formula; symmetry; system; theory; result
YNiBeSi; Cmcm, orthorhombic; wavelength: 633, thickness: 10; PBEsol; "lowest principal plasma energy 2.74 eV; R at 633 nm 54 %; plasmonic quality factor −ε_1/ε_2 at 633 nm 0.00; L* colour parameter 78; a* (redness/greenness) 0.00; b* component in CIE L*a*b* color space 5"
CsNb9S18; P-6m2, hexagonal; wavelength: 555, thickness: 200; PBEsol; "lowest principal plasma energy 0.06 eV; principal plasma energy ratio ħω_p,mid/ħω_p,max 1; optical transmission window width above the lowest-energy plasmon 0.66 eV; R at 555 nm 22 %; plasmonic quality factor −ε_1/ε_2 at 555 nm 0.00; L* colour parameter 55"
Mg2RuRh; Fm-3m, cubic; wavelength: 633, thickness: 10; PBEsol; "lowest principal plasma energy 6.65 eV; principal plasma energy ratio ħω_p,mid/ħω_p,max 1; R at 633 nm 69 %; plasmonic quality factor −ε_1/ε_2 at 633 nm 1.37; L* colour parameter 77; a* (redness/greenness) 13"
BaSr3Pd; Pm-3m, cubic; -; r2SCAN; "lowest principal plasma energy 2.65 eV; integrated solar absorptance A_sol of an optically flat surface 43 %; plasmonic quality factor −ε_1/ε_2 at 633 nm 0.41; R at 633 nm 53 %; visible light transmittance of a film 10 nm thick 48 %; difference in reflectivity between polarization directions at a wavelength of 633 nm 0 points"
LiTiNi2; Fm-3m; wavelength: 295, thickness: 10; r2SCAN; "lowest principal plasma energy 5.85 eV; principal plasma energy ratio ħω_p,mid/ħω_p,max 1; R at 295 nm 67 %; plasmonic quality factor −ε_1/ε_2 at 295 nm 0.97; L* colour parameter 76; a* (redness/greenness) 1"
Hg4H2ClF2; P-1, triclinic; -; r²SCAN+rVV10; "lowest principal plasma energy 0.30 eV; integrated solar absorptance A_sol of an optically flat surface 55 %; plasmonic quality factor −ε_1/ε_2 at 633 nm 1.39; R at 633 nm 43 %"
Ca2Zr2S5; P-3m1, trigonal; wavelength: 633, thickness: 10; PBE; "lowest principal plasma energy 0.51 eV; R at 633 nm 10 %; plasmonic quality factor −ε_1/ε_2 at 633 nm 0.00; L* colour parameter 51; a* (redness/greenness) -12; b* component in CIE L*a*b* color space -14"
TaNbB4; Immm, orthorhombic; wavelength: 633, thickness: 10; r2SCAN; "lowest principal plasma energy 8.05 eV; R at 633 nm 70 %; plasmonic quality factor −ε_1/ε_2 at 633 nm 0.77; L* colour parameter 87; a* (redness/greenness) -2; b* component in CIE L*a*b* color space 3"
Ca2AuN; Cmcm, orthorhombic; -; r²SCAN+rVV10; "lowest principal plasma energy 0.28 eV; integrated solar absorptance A_sol of an optically flat surface 57 %; plasmonic quality factor −ε_1/ε_2 at 1550 nm 0.00; R at 1550 nm 53 %; visible light transmittance of a film 10 nm thick 31 %; difference in reflectivity between polarization directions at a wavelength of 1550 nm 53 points"
Ca2Mo3N7; P-421m, tetragonal; wavelength: 555, thickness: 200; r2SCAN; "lowest principal plasma energy 0.16 eV; principal plasma energy ratio ħω_p,mid/ħω_p,max 1; R at 555 nm 24 %; plasmonic quality factor −ε_1/ε_2 at 555 nm 0.00; L* colour parameter 57; a* (redness/greenness) 1"
PtZnSn; F-43m, cubic; wavelength: 633, thickness: 10; PBEsol; "lowest principal plasma energy 7.94 eV; principal plasma energy ratio ħω_p,mid/ħω_p,max 1; R at 633 nm 81 %; plasmonic quality factor −ε_1/ε_2 at 633 nm 2.32; L* colour parameter 83; a* (redness/greenness) 8"
Zr3P2Te; P63/mmc, hexagonal; wavelength: 633, thickness: 10; PBEsol; "lowest principal plasma energy 2.94 eV; principal plasma energy ratio ħω_p,mid/ħω_p,max 0.76; R at 633 nm 65 %; plasmonic quality factor −ε_1/ε_2 at 633 nm 0.73; L* colour parameter 78; a* (redness/greenness) 7"
SrCaNb2O6; Pmn21, orthorhombic; -; r2SCAN; "lowest principal plasma energy 4.17 eV; integrated solar absorptance A_sol of an optically flat surface 44 %; plasmonic quality factor −ε_1/ε_2 at 633 nm 1.47; R at 633 nm 53 %; visible light transmittance of a film 10 nm thick 95 %; difference in reflectivity between polarization directions at a wavelength of 633 nm 24 points"
Y2Pt; Pnma; wavelength: 633, thickness: 10; r2SCAN; "lowest principal plasma energy 2.05 eV; R at 633 nm 51 %; plasmonic quality factor −ε_1/ε_2 at 633 nm 0.00; L* colour parameter 78; a* (redness/greenness) -4; b* component in CIE L*a*b* color space 9"
Sc3AlN; Pm-3m, cubic; -; r2SCAN; "lowest principal plasma energy 3.10 eV; integrated solar absorptance A_sol of an optically flat surface 53 %; plasmonic quality factor −ε_1/ε_2 at 800 nm 0.00; R at 800 nm 47 %; visible light transmittance of a film 10 nm thick 19 %; difference in reflectivity between polarization directions at a wavelength of 800 nm 0 points"
Pd3IrTe4; P-3m1, trigonal; wavelength: 633, thickness: 10; r2SCAN; "lowest principal plasma energy 4.25 eV; principal plasma energy ratio ħω_p,mid/ħω_p,max 0.89; R at 633 nm 68 %; plasmonic quality factor −ε_1/ε_2 at 633 nm 0.84; L* colour parameter 83; a* (redness/greenness) 0.00"